crystal & system & theory & remark & isotropic ¹³C hyperfine coupling constant [MHz] & anisotropic ¹³C HFC A$_{aniso}$ (A∥ = A$_{iso}$ + 2A_aniso) [MHz] \\
\hline
4H-silicon carbide & defect pair of F substituting for C and a vacancy on the Si sublattice, 4H polytype, charge +1, spin 1, on the hexagonal site of Si and the quasi-cubic site of C, about Cs symmetry, nucleus: C with 4 Si at 1.88 to 1.90 Å, 2.98 Å from the atom with the most spin, mean of 4 alike & r2SCAN on HSE06 geometries & in a test radical the isotropic part was over 25% off the all-electron value & 7.54 & 1.69 \\